Relaxed structures from a DFT study of the aqueous cleavage of the Si-Ge bond of Si(GeH3)(OH)2-GeH3 (a cluster model of SiGe) by F⁻; 2 further explicit waters

They can include metastable forms and fragments. Learned potentials proposed many of the starting structures.

The reactants' complex (1 F, 2 Ge, 12 H, 4 O and 1 Si atoms, charge -1, singlet), relaxed in B3LYP-D4 in a continuum of water:
20
pbc="F F F"
O 1.474 0.831 -0.35
Si -0.152 0.975 -0.576
O -0.66 0.136 -1.913
Ge -0.631 3.283 -0.968
Ge -1.328 0.122 1.341
F 2.168 -1.597 -0.144
O 1.622 -2.328 2.303
O 0.179 -2.42 -1.58
H 1.815 -0.117 -0.239
H -0.453 -0.838 -1.881
H -0.247 4.138 0.258
H -2.137 3.496 -1.232
H 0.146 3.829 -2.188
H -2.835 0.465 1.275
H -1.226 -1.419 1.447
H -0.789 0.707 2.667
H 0.683 -2.118 2.417
H 1.825 -2.05 1.37
H -0.42 -2.909 -0.997
H 0.967 -2.185 -1.009

The products' complex (1 F, 2 Ge, 12 H, 4 O and 1 Si atoms, charge -1, singlet), relaxed in B3LYP-D4 in a continuum of water:
20
pbc="F F F"
O 1.044 1.864 -0.137
Si 1.602 0.55 -0.805
O 1.644 -0.798 0.148
Ge 0.58 -0.007 -2.895
Ge -2.252 -1.186 0.022
F 3.193 0.72 -1.225
O 0.418 -0.697 2.581
O -0.04 1.941 2.216
H -1.773 0.273 0.043
H 1.165 -0.785 1.017
H 0.94 -1.428 -3.392
H 1.01 0.967 -4.021
H -0.963 0.059 -2.835
H -3.574 -1.283 -0.763
H -2.483 -1.668 1.467
H -1.193 -2.074 -0.648
H -0.435 -1.157 2.605
H 0.19 0.271 2.55
H 0.401 1.94 1.298
H 0.524 2.499 2.773

An intermediate (1 F, 2 Ge, 12 H, 4 O and 1 Si atoms, charge -1, singlet), relaxed in B3LYP-D4 in a continuum of water:
20
pbc="F F F"
O 0.549 -0.786 -1.254
Si -0.384 -0.808 0.171
O -1.732 0.221 0.31
Ge 1.063 0.981 1.137
Ge 0.111 -2.419 1.913
F -1.417 -2.049 -0.541
O -1.613 2.445 -1.449
O 0.794 1.567 -2.662
H 0.771 0.719 -2.155
H -2.567 -0.212 0.068
H 2.56 0.554 1.305
H 0.663 1.379 2.596
H 1.178 2.367 0.42
H 1.059 -1.894 3.023
H 0.789 -3.701 1.356
H -1.164 -2.916 2.649
H 0.282 -1.462 -1.898
H -1.692 1.718 -0.796
H -0.779 2.233 -1.922
H 1.529 2.064 -2.272

An intermediate (1 F, 2 Ge, 12 H, 4 O and 1 Si atoms, charge -1, singlet), relaxed in B3LYP-D4 in a continuum of water:
20
pbc="F F F"
O -0.03 1.307 -0.275
Si 1.193 0.451 -0.961
O 1.529 -0.913 -0.142
Ge 0.896 -0.033 -3.268
Ge -2.535 -0.714 0.373
F 2.457 1.468 -0.818
O 0.599 -1.054 2.354
O 0.387 1.707 2.498
H -0.89 0.786 -0.132
H 1.219 -1.003 0.809
H 2.117 -0.784 -3.834
H 0.703 1.268 -4.069
H -0.354 -0.914 -3.451
H -2.892 -1.97 -0.549
H -4.024 -0.51 0.915
H -2.07 -1.613 1.624
H -0.329 -1.312 2.193
H 0.547 -0.087 2.545
H 0.258 1.746 1.526
H 1.22 2.177 2.659
